Computed values

When an O atom (bonded to 1 Ga and 3 Zn at 1.86 to 2.14 Å) in amorphous InGaZnO_x (In/Ga/Zn molar ratio 5/1/6) (pristine structure from quench run 3) is calculated with HSE06 on r2SCAN geometries (remark: such values missed their lab check; a learned potential made the glass), the quadrupole coupling C_Q of ¹⁷O is -3.63 MHz. When an O atom (bonded to 3 In; 3.33 Å from the defect) at an O vacancy (charge +2; the missing O was bonded to 3 In; nearest metals In at 2.5 Å, In at 2.7 Å, In at 2.8 Å, In at 2.9 Å and In at 3.6 Å) in amorphous In2O3 is calculated with HSE06 on r2SCAN geometries (remark: such values missed their lab check; a learned potential made the glass), the quadrupole coupling C_Q of ¹⁷O is 5.96 MHz. When an O atom (bonded to 4 In; 3.78 Å from the defect) at interstitial H (charge -1; as H on metal; nearest metals In at 1.8 Å, Zn at 1.9 Å, Ga at 2.7 Å, In at 2.9 Å and In at 3.3 Å) in amorphous InGaZnO_x (In/Ga/Zn molar ratio 3/1/1) is calculated with HSE06 on r2SCAN geometries (remark: such values missed their lab check; a learned potential made the glass; usually not the lowest form at this charge), the quadrupole coupling C_Q of ¹⁷O is -1.82 MHz. We ran DFT (r2SCAN) on an O atom (neighbours Ga at 1.91 Å (which has 3 O), Zn at 2.02 Å (4 O), Zn at 2.07 Å (4 O), Zn at 2.08 Å (4 O); 2.74 Å from the defect) at an O vacancy (charge 0; the missing O was bonded to 2 Ga and 1 Zn; nearest metals Ga at 1.4 Å, Ga at 1.5 Å, Zn at 2.8 Å, In at 2.9 Å and In at 3.4 Å) in glassy InGaZnO₄ (remark: such values missed their lab check; a learned potential made the glass; includes a lasting rearrangement of the glass) and found that its quadrupole coupling C_Q of ¹⁷O is -3.11 MHz and its field-gradient asymmetry η is 0.73. We ran HSE06 on r2SCAN geometries on an O atom (bonded to 1 Ga and 3 Zn; 3.62 Å from the defect) at an O vacancy holding one H (charge +1; as H on metal; the missing O was bonded to 1 In, 1 Ga and 1 Zn; nearest metals Ga at 1.8 Å, In at 2.1 Å, Zn at 2.5 Å, Ga at 2.8 Å and Zn at 3.4 Å) in amorphous InGaZnO_x (In/Ga/Zn molar ratio 1/2/1) (remark: such values missed their lab check; a learned potential made the glass) and found that its quadrupole coupling C_Q of ¹⁷O is -3.73 MHz. When an O atom (bonded to 2 In and 1 Ga; 3.85 Å from the defect) at interstitial H (charge +1; as a hydroxyl; nearest metals In at 2.4 Å, Ga at 2.6 Å, In at 2.7 Å, In at 2.9 Å and Ga at 3.2 Å) in amorphous oxide of In and Ga in the atomic ratio 3:1 is calculated with HSE06 on r2SCAN geometries (remark: such values missed their lab check; a learned potential made the glass), the quadrupole coupling C_Q of ¹⁷O is 6.13 MHz. When an O atom (bonded to 3 Ga; 2.61 Å from the defect) at an O vacancy holding one H (charge -1; as H on metal; the missing O was bonded to 3 Ga; nearest metals Ga at 1.7 Å, Ga at 1.8 Å, Ga at 2.5 Å, Ga at 3.0 Å and Ga at 3.7 Å) in glassy Ga₂O₃ is calculated with HSE06 on r2SCAN geometries (remark: such values missed their lab check; a learned potential made the glass; metals trap two of the electrons, and in HSE06 such forms are almost never as stable as charge +1; the sign means little, as η is near 1), the quadrupole coupling C_Q of ¹⁷O is 3.04 MHz. When an O atom (bonded to 5 In at 2.18 to 2.41 Å) in amorphous In-Zn oxide (In:Zn = 5:1) (defect-free, quenched sample 1) is calculated with LAK on r2SCAN geometries (remark: such values missed their lab check; a learned potential made the glass), the quadrupole coupling C_Q of ¹⁷O is 2.26 MHz. We ran LAK on r2SCAN geometries on an O atom (bonded to 1 Ga and 2 Zn; 2.81 Å from the defect) at interstitial H (charge -1; as H on metal; nearest metals Zn at 1.7 Å, Zn at 1.7 Å, Zn at 2.6 Å, Ga at 2.6 Å and Zn at 3.4 Å) in amorphous Ga-Zn oxide (Ga:Zn = 1:2) (remark: such values missed their lab check; a learned potential made the glass; usually not the lowest form at this charge; the sign means little, as η is near 1) and found that its quadrupole coupling C_Q of ¹⁷O is -3.18 MHz. We ran DFT (r2SCAN) on an O atom (neighbours Zn at 1.97 Å (which has 4 O), In at 2.10 Å (5 O), In at 2.29 Å (7 O), In at 2.34 Å (6 O); 2.83 Å from the defect) at interstitial H (charge -1; as H on metal; nearest metals Ga at 1.6 Å, In at 2.2 Å, Ga at 3.0 Å, Zn at 3.0 Å and Ga at 3.3 Å) in amorphous InGaZnO_x (In/Ga/Zn molar ratio 2/3/1) (remark: such values missed their lab check; a learned potential made the glass; usually not the lowest form at this charge; includes a lasting rearrangement of the glass) and found that its quadrupole coupling C_Q of ¹⁷O is 3.84 MHz and its field-gradient asymmetry η is 0.24. When an O atom (bonded to 1 In and 3 Zn; 3.07 Å from the defect) at interstitial H (charge -1; as H on metal; nearest metals Zn at 1.6 Å, Zn at 1.8 Å, Zn at 1.8 Å, Zn at 2.5 Å and Zn at 3.3 Å) in amorphous oxide of In and Zn in the atomic ratio 1:3 is calculated with DFT (r2SCAN) (remark: such values missed their lab check; a learned potential made the glass; usually not the lowest form at this charge), the quadrupole coupling C_Q of ¹⁷O is 2.59 MHz and the field-gradient asymmetry η is 0.28. When an O atom (bonded to 1 In and 2 Zn; 3.74 Å from the defect) at interstitial H (charge -1; as a hydroxyl; nearest metals Zn at 2.5 Å, Zn at 2.5 Å, In at 2.5 Å, Zn at 2.6 Å and Zn at 2.8 Å) in amorphous In-Zn oxide (In:Zn = 1:2) is calculated with HSE06 on r2SCAN geometries (remark: such values missed their lab check; a learned potential made the glass; metals trap two of the electrons, and in HSE06 such forms are almost never as stable as charge +1), the quadrupole coupling C_Q of ¹⁷O is 3.70 MHz.